compound & symmetry & functional & cell volume per atom [Å³ per atom] \\
\hline
AuGa19Sn5O40 & Cm & r²SCANh & 11.6 \\
CsWNSe2 & Pbcm & r²SCAN+rVV10 & 29.2 \\
Cs4Mg3As2S2 & Cccm & HSE06+D3 & 33.6 \\
Ta3Au2 & I4/mmm & optB86b-vdW & 17.5 \\